Calculated properties

Formula & Space group & System & Theory & Remark & Electron affinity [eV] \\
\hline
(1 0 0)-oriented Pb$_4$CdS$_5$ surface & #87 & 9.2 Å thick film & HISS & - & 3.10 \\
SrHN & I4mm & (110) surface, 10.6 Å film & r²SCAN & - & 1.02 \\
(1 0 1)-oriented ScCuOS surface & #129 & 13.2 Å thick film & GGA-PBEsol & - & 3.27 \\
(0 1 0)-oriented In$_2$Al$_2$PSb$_3$ surface & #8 & 8.7 Å thick film & BEEF-vdW & - & 4.08 \\
ZrS$_2$ & - & two-dimensional crystal & GGA-PBEsol & - & 5.34 \\
AsSeCl & #186 & two-dimensional crystal, 2-layer-thick film & r2SCAN+D4 & doubtful & 6.42 \\
(1 0 0)-oriented Sb$_2$OS$_2$ surface & #36 & 7.7 Å thick film & rVV10 & doubtful: the cells may differ in a second way, such as a distortion that only some of them made, so their differences needn't come from the stated change & 4.09 \\
CsAgCl2 & P4/nmm & (100) surface, 12.4 Å film & HSE & - & 2.41 \\
(0 0 1)-oriented CdZnGe$_2$O$_6$ surface & #15 & 5.3 Å thick film & BEEF-vdW & - & 6.16 \\
Sr2FeMoO6 & I4/m & (100) surface, 5.5 Å film & r²SCAN & - & 2.78 \\
(1 1 0)-oriented chalcopyrite CuBSe$_2$ surface & #122 & 5.6 Å thick film & LDA & - & 4.56 \\
HgPtCl$_6$ & #12 & two-dimensional crystal, layer number N = 1 & HSE06+D3 & - & 5.15 \\
(11$\bar{2}$0)-oriented trigonal Li$_2$ZrF$_6$ surface & - & 10.0 Å thick film & vdW-DF2 & - & 3.11 \\
NbGaF6 & Fm-3m & (001) surface, 13.4 Å film & HSE & - & 4.11 \\
Sr2SbBr & - & (001) film, about 10 Å thick ({100} on the underlying cubic axes), with As for the outermost Sb & MS-B86bl & - & 1.95 \\
TiS2I2 & P-1 & sheet, 1 layer & HLE17 & - & 6.40 \\